Simulation summary

Calculations on USmBa₂S₆ [P2₁/c, #14] with r²SCAN+rVV10 yield an electrons per atom (filled shells, Ba 5p) of 6.0, a band centre from the valence band top (filled shells, Ba 5p) of -12.20 eV, an electrons per atom (filled shells, Sm 5d) of 1.9, an electrons per atom (filled shells, U 6d) of 2.7, an electrons per atom (filled shells, U 5f) of 2.8 and a band centre from the valence band top (filled shells, U 5f) of -0.92 eV.

Calculations on KFrSe₅ [Cm, #8] with r²SCAN+rVV10 yield a hole mass (along b) of 0.74 m_e, a hole mass (at 24° from the normal to the bc plane) of 1.8 m_e and a hole mass (at 19° from [10−1]) of 3.7 m_e.

Calculations on Sn₃Pt₂MgCa₂ [Cm, #8] with r²SCAN yield a states at the Fermi level of 0.37 per eV per atom.

Calculations on C₅H₁₂CdCl₃N [Cc, #9] with r²SCAN+rVV10 yield a shear modulus of 9.6 GPa, a Young's modulus of 24.3 GPa, a Poisson ratio of 0.27, a density of 2.20 g/cm³, a hydrostatic bulk modulus of 17.3 GPa and a universal anisotropy index of 0.27.

With r²SCAN+U, we obtain for MnNaCs₂F₆ [C2/m, #12] an energy above hull of 0.0 meV/atom and a density of 4.42 g/cm³.

Calculations on ZrTa2Ga2 [P4/mbm] with r²SCAN yield a colour CIELAB (L*) of 73, a colour CIELAB (a*) of 0.00, a colour CIELAB (b*) of 0.00 and a colour CIELAB (C*) of 0.00.

Calculations on FeSnP₂O₈ [P2₁/m, #11] with r²SCAN+U yield a sizes of spin moments (with spin-orbit coupling, Fe) of 3.39 μB.

With r²SCAN, we obtain for SnNi₆Mn [P6̄m2, #187] a unscreened plasma energy of free electrons of 4.30 eV, a least unscreened plasma energy over polarisations of 3.98 eV, a lowest plasmon of 13.75 eV, a plasmonic quality −ε1/ε2 at 633 nm of 0.47, a sunlight absorbed by an opaque piece of 35 % and a daylight through a 10 nm film of 24 %.

Calculations on PdBr₄Cl [P1̄, #2] with r²SCAN+rVV10 shifted to the HSE06 gap yield a refractive index at 589 nm (at 38° from b) of 2.78, a refractive index at 589 nm (at 54° from a) of 3.13 and a refractive index at 589 nm (at 35° from c) of 4.16.

With r²SCAN, we obtain for Ga₄InCu₃Y₂ [P4̄m2, #115] a states at the Fermi level of 0.32 per eV per atom.

Calculations on YLa₃ [Cmmm, #65] with r²SCAN yield a width of hyperbolic range of 0.00 eV and a mean interband ε2 from 800 to 2500 nm of 58.

With r²SCAN+rVV10 shifted to the HSE06 gap, we obtain for SnPaSe₃ [P2₁/m, #11] a refractive index at long wavelengths of 2.66, an electronic permittivity of 7.06, a refractive index at 589 nm of 2.80, a birefringence at long wavelengths of 0.182, a birefringence at 589 nm of 0.225 and an onset of direct absorption at 1 per μm of 1.77 eV.